First-principles data

When Sc2HfRh in Cmcm is calculated with DFT (r2SCAN), the imaginary dielectric function ε_2 (interband only) at 3 eV is 11 and the imaginary dielectric function ε_2 (interband only) at 5 eV is 8.1.
We ran DFT (r2SCAN) on Fe1 Mn1 Sn1 Ti1 in F-43m and found that its imaginary dielectric function ε_2 (interband only) at 3 eV is 13 and its imaginary dielectric function ε_2 (interband only) at 5 eV is 9.8.
When Bi1 Mg2 Sn1 in P4/mmm is calculated with r²SCAN+rVV10, the imaginary dielectric function ε_2 (interband only) at 0.5 eV is 37, the imaginary dielectric function ε_2 (interband only) at 0.75 eV is 18, the imaginary dielectric function ε_2 (interband only) at 1 eV is 10, the imaginary dielectric function ε_2 (interband only) at 1.25 eV is 8.0, the imaginary dielectric function ε_2 (interband only) at 1.5 eV is 4.7 and the imaginary dielectric function ε_2 (interband only) at 2 eV is 4.7.
When Tm3Mg2Al2 in Cmmm is calculated with DFT (r2SCAN), the imaginary dielectric function ε_2 (interband only) at 3 eV is 10 and the imaginary dielectric function ε_2 (interband only) at 5 eV is 6.5.
When S2 Se3 Sn4 in C2/m is calculated with r²SCAN+rVV10, the imaginary dielectric function ε_2 (interband only) at 0.5 eV is 49, the imaginary dielectric function ε_2 (interband only) at 0.75 eV is 22, the imaginary dielectric function ε_2 (interband only) at 1 eV is 11, the imaginary dielectric function ε_2 (interband only) at 1.25 eV is 6.5, the imaginary dielectric function ε_2 (interband only) at 1.5 eV is 4.4 and the imaginary dielectric function ε_2 (interband only) at 2 eV is 9.4.
We ran DFT (r2SCAN) on Al2 Eu1 Pd3 in P6/mmm and found that its imaginary dielectric function ε_2 (interband only) at 0.5 eV is 88, its imaginary dielectric function ε_2 (interband only) at 0.75 eV is 44, its imaginary dielectric function ε_2 (interband only) at 1 eV is 32, its imaginary dielectric function ε_2 (interband only) at 1.25 eV is 34, its imaginary dielectric function ε_2 (interband only) at 1.5 eV is 22 and its imaginary dielectric function ε_2 (interband only) at 2 eV is 13.
We ran DFT (r2SCAN) on Au1 Ba2 In2 in Amm2 and found that its imaginary dielectric function ε_2 (interband only) at 3 eV is 8.0 and its imaginary dielectric function ε_2 (interband only) at 5 eV is 4.3.
We ran DFT (r2SCAN) on C1 N3 O4 Sc8 in R-3m and found that its imaginary dielectric function ε_2 (interband only) at 0.5 eV is 1.7, its imaginary dielectric function ε_2 (interband only) at 0.75 eV is 0.64, its imaginary dielectric function ε_2 (interband only) at 1 eV is 0.41, its imaginary dielectric function ε_2 (interband only) at 1.25 eV is 0.86, its imaginary dielectric function ε_2 (interband only) at 1.5 eV is 1.1 and its imaginary dielectric function ε_2 (interband only) at 2 eV is 0.77.
When Ag1 Br4 Po1 in Cccm is calculated with r²SCAN+rVV10, the imaginary dielectric function ε_2 (interband only) at 0.5 eV is 2.9, the imaginary dielectric function ε_2 (interband only) at 0.75 eV is 1.4, the imaginary dielectric function ε_2 (interband only) at 1 eV is 3.2, the imaginary dielectric function ε_2 (interband only) at 1.25 eV is 4.7, the imaginary dielectric function ε_2 (interband only) at 1.5 eV is 2.8 and the imaginary dielectric function ε_2 (interband only) at 2 eV is 1.2.
We ran DFT (r2SCAN) on Hf1 La2 Pt2 Sc1 in Ibam and found that its imaginary dielectric function ε_2 (interband only) at 3 eV is 8.8 and its imaginary dielectric function ε_2 (interband only) at 5 eV is 11.
We ran DFT (r2SCAN) on Al1 As3 Pt7 Sr2 in I-4m2 and found that its imaginary dielectric function ε_2 (interband only) at 0.5 eV is 59, its imaginary dielectric function ε_2 (interband only) at 0.75 eV is 44, its imaginary dielectric function ε_2 (interband only) at 1 eV is 32, its imaginary dielectric function ε_2 (interband only) at 1.25 eV is 33, its imaginary dielectric function ε_2 (interband only) at 1.5 eV is 29 and its imaginary dielectric function ε_2 (interband only) at 2 eV is 19.
We ran DFT (r2SCAN) on As1 C1 Sb2 Zr4 in P-3m1 and found that its imaginary dielectric function ε_2 (interband only) at 0.5 eV is 38, its imaginary dielectric function ε_2 (interband only) at 0.75 eV is 29, its imaginary dielectric function ε_2 (interband only) at 1 eV is 29, its imaginary dielectric function ε_2 (interband only) at 1.25 eV is 27, its imaginary dielectric function ε_2 (interband only) at 1.5 eV is 22 and its imaginary dielectric function ε_2 (interband only) at 2 eV is 24.
We ran DFT (r2SCAN) on Rh4PdZn5 in P4/mmm and found that its imaginary dielectric function ε_2 (interband only) at 3 eV is 11 and its imaginary dielectric function ε_2 (interband only) at 5 eV is 5.0.
We ran DFT (r2SCAN) on Au2 In3 La1 in C2/m and found that its imaginary dielectric function ε_2 (interband only) at 0.5 eV is 70, its imaginary dielectric function ε_2 (interband only) at 0.75 eV is 58, its imaginary dielectric function ε_2 (interband only) at 1 eV is 50, its imaginary dielectric function ε_2 (interband only) at 1.25 eV is 46, its imaginary dielectric function ε_2 (interband only) at 1.5 eV is 41 and its imaginary dielectric function ε_2 (interband only) at 2 eV is 24.
When IrAg2Ga8 in C2/m is calculated with DFT (r2SCAN), the imaginary dielectric function ε_2 (interband only) at 3 eV is 18 and the imaginary dielectric function ε_2 (interband only) at 5 eV is 5.8.
When Ga1 La3 Zn2 in Cmmm is calculated with DFT (r2SCAN), the imaginary dielectric function ε_2 (interband only) at 3 eV is 8.7 and the imaginary dielectric function ε_2 (interband only) at 5 eV is 6.4.